First-principles data

## Mo2AsTe4 in P-3m1, #164
r²SCAN+rVV10 results
average sound velocity v_m: 2.05 km/s
longitudinal sound velocity along the fastest direction: 4.23 km/s
speed of the slowest acoustic mode in its slowest direction: 1.51 km/s
polycrystalline specific acoustic impedance ρv_L: 23.2 MRayl
minimum lattice thermal conductivity at 300 K (Cahill model): 0.45 W m⁻¹ K⁻¹